DFT results

We ran r2SCAN+rVV10 with HSE06 band edges on the Sb_In defect in indium phosphide (InP) and found that its zero-phonon energy for hole capture at a centre of charge +1 is 0.72 eV, its relaxation energy for hole capture in charge state +1 is 0.30 eV, its average phonon energy for hole capture in charge state +1 is 31 meV, its HR factor S, lower limit (h⁺ capture, charge state +1) is 9.7, its ΔEb (classical, nonradiative hole capture, q = +1) is 0.15 eV and its FWHM at room temperature of the luminescence from hole capture by a centre of charge +1 is 0.31 eV.

We ran HSE06 on the P_Te defect in alpha-TeO2 (remark: a charge may not be stable; not checked against measurements) and found that its zero-phonon energy for hole capture at a centre of charge -1 is 2.36 eV, its relaxation energy for hole capture in charge state -1 is 0.83 eV, its average phonon energy for hole capture in charge state -1 is 60 meV, its ΔEb (classical, nonradiative hole capture, q = -1) is 0.69 eV, its luminescence peak if a centre of charge -1 captures a hole radiatively is 1.52 eV and its FWHM at room temperature of the luminescence from hole capture by a centre of charge -1 is 0.58 eV.